Simulation summary

r²SCAN with HSE06 band edges predicts that a missing S atom in La₂Cu₂O₂TeS [P4mm] (remark: further charges may be stable) has an emission width at 300 K (hole capture at charge -2) of 0.34 eV.
HSE gives the O interstitial neighboring a missing Si atom in β-silicon nitride [P6₃/m] (remark: v_Si–O_i(-1) can rearrange into a lower defect; v_Si–O_i(-2) can rearrange into a lower defect; v_Si–O_i can rearrange into a lower defect) a transition level above valence band (-1/-2) of 2.47 eV and a transition level below conduction band (-1/-2) of 3.31 eV.